DFT results

At the the calculation of magnetocrystalline anisotropy (cubic symmetry alone, to second order) level, filled skutterudite Fe4Sb12Sr shows a magnetic anisotropy constant K (r²SCAN, self-consistent) of 0.00 MJ/m³ and a magnetocrystalline anisotropy energy (MAE) per magnetic atom from self-consistent r²SCAN calculations of 0.000 meV.
According to r2SCAN with spin-orbit coupling, self-consistent, Mn2Pd3 (space group I4/mmm, tetragonal) has a magnetic anisotropy constant K (r²SCAN, self-consistent) of -0.722 MJ/m³ and a magnetocrystalline anisotropy energy (MAE) per magnetic atom from self-consistent r²SCAN calculations of -0.166 meV.
According to the calculation of magnetocrystalline anisotropy (cubic symmetry alone, to second order), CoFe7 (space group Im-3m, cubic) has a magnetic anisotropy constant K (r²SCAN, self-consistent) of 0.00 MJ/m³, a magnetocrystalline anisotropy energy (MAE) per magnetic atom from self-consistent r²SCAN calculations of 0.000 meV, an anisotropy field μ0H_A (self-consistent r2SCAN) of 0.0 T, a theoretical limit of the maximum energy product (self-consistent r2SCAN) of 0 kJ/m³ and a hardness parameter κ from self-consistent r2SCAN calculations of 0.00.
According to r2SCAN with spin-orbit coupling, self-consistent, Mo6Co7 (space group R-3m) has a magnetic anisotropy constant K (r²SCAN, self-consistent) of -0.92 MJ/m³ and a magnetocrystalline anisotropy energy (MAE) per magnetic atom from self-consistent r²SCAN calculations of -0.1368 meV.
According to r2SCAN with spin-orbit coupling, self-consistent, AlCo2Ga (space group P4/mmm, tetragonal) has a magnetic anisotropy constant K (r²SCAN, self-consistent) of -0.15 MJ/m³ and a magnetocrystalline anisotropy energy (MAE) per magnetic atom from self-consistent r²SCAN calculations of -0.022 meV.
At the r2SCAN with spin-orbit coupling, self-consistent level, Ni4Rh (space group I4/mmm, tetragonal) shows a magnetic anisotropy constant K (r²SCAN, self-consistent) of 1.78 MJ/m³ and a magnetocrystalline anisotropy energy (MAE) per magnetic atom from self-consistent r²SCAN calculations of 0.126 meV.
According to r2SCAN with spin-orbit coupling, self-consistent, B4Fe4Na (space group P42/n, tetragonal) has a magnetic anisotropy constant K (r²SCAN, self-consistent) of -0.92 MJ/m³ and a magnetocrystalline anisotropy energy (MAE) per magnetic atom from self-consistent r²SCAN calculations of -0.133 meV.
According to r2SCAN with spin-orbit coupling, self-consistent, BFe4Lu (space group P6/mmm, hexagonal) has a magnetic anisotropy constant K (r²SCAN, self-consistent) of -1.197 MJ/m³ and a magnetocrystalline anisotropy energy (MAE) per magnetic atom from self-consistent r²SCAN calculations of -0.143 meV.
According to r2SCAN with spin-orbit coupling, self-consistent, D023 MnPd3 (space group I4/mmm, tetragonal) has a magnetic anisotropy constant K (r²SCAN, self-consistent) of 0.38 MJ/m³ and a magnetocrystalline anisotropy energy (MAE) per magnetic atom from self-consistent r²SCAN calculations of 0.142 meV.
According to r2SCAN with spin-orbit coupling, self-consistent, NiAs-type iron monoantimonide has a magnetic anisotropy constant K (r²SCAN, self-consistent) of 2.06 MJ/m³ and a magnetocrystalline anisotropy energy (MAE) per magnetic atom from self-consistent r²SCAN calculations of 0.475 meV.